DFT results

Calculations on Ti(NMe2)4 adsorbed on bare Cu(111) (molecular adsorption, coverage 0.67 nm⁻²) with r2SCAN+rVV10 yield a shortest bond length between an Ti atom of the adsorbate and an Cu atom of the surface of 3.09 Å, a shortest bond length between an N atom of the adsorbate and an Cu atom of the surface of 2.12 Å, a largest Δd(Ti-N) on adsorption of 0.108 Å, a largest Δd(C-N) on adsorption of 0.025 Å and a largest Δd(C-H) on adsorption of -0.011 Å.